Task: estimate the RPBE//rev-vdW-DF2 result for the reaction Co(CH2CHCH2)(CO)3(g) + 2 SiH3CH3(g) → CoSi2(s) + 5/2 C2H4(g) + 3 CO(g) + 7/2 H2(g) (remark: this method missed its lab check, putting depositions too far uphill).
Answer: electronic energy of reaction 2.70 eV, reaction Gibbs energy at 200 °C with all gaseous species at partial pressures of 1 bar -1.34 eV, reaction Gibbs energy at 300 °C with all gaseous species at partial pressures of 1 bar -2.09 eV and reaction Gibbs energy at 400 °C with all gaseous species at partial pressures of 1 bar -2.83 eV

Task: estimate the rev-vdW-DF2 result for the reaction 3/4 ZrSi2(s) + SiHCl3(g) → 5/2 Si(s) + 3/4 ZrCl4(g) + 1/2 H2(g) (remark: this method missed its lab check, putting depositions too far uphill).
Answer: electronic energy of reaction -0.47 eV, reaction Gibbs energy at 200 °C with all gaseous species at partial pressures of 1 bar -0.63 eV, reaction Gibbs energy at 300 °C with all gaseous species at partial pressures of 1 bar -0.66 eV and reaction Gibbs energy at 400 °C with all gaseous species at partial pressures of 1 bar -0.70 eV

Task: estimate the rev-vdW-DF2 result for the reaction Ni(Me-amd)2(g) + 1/3 Si3H8(g) → NiSi(s) + 2 CH3NC(CH3)NCH2(g) + 7/3 H2(g) (Me-amd: N,N'-dimethylacetamidinate) (remark: this method missed its lab check, putting depositions too far uphill).
Answer: electronic energy of reaction 0.58 eV, reaction Gibbs energy at 200 °C with all gaseous species at partial pressures of 1 bar -1.62 eV, reaction Gibbs energy at 300 °C with all gaseous species at partial pressures of 1 bar -2.00 eV and reaction Gibbs energy at 400 °C with all gaseous species at partial pressures of 1 bar -2.38 eV

Task: estimate the RPBE//rev-vdW-DF2 result for the reaction 1/2 [RuCl2(CO)3]2(g) + 5/3 Al(C2H5)3(g) → RuAl(s) + 2/3 AlCl3(g) + 5 C2H4(g) + 3 CO(g) + 5/2 H2(g) (remark: this method missed its lab check, putting depositions too far uphill).
Answer: electronic energy of reaction 3.31 eV, reaction Gibbs energy at 200 °C with all gaseous species at partial pressures of 1 bar -3.38 eV, reaction Gibbs energy at 300 °C with all gaseous species at partial pressures of 1 bar -4.58 eV and reaction Gibbs energy at 400 °C with all gaseous species at partial pressures of 1 bar -5.77 eV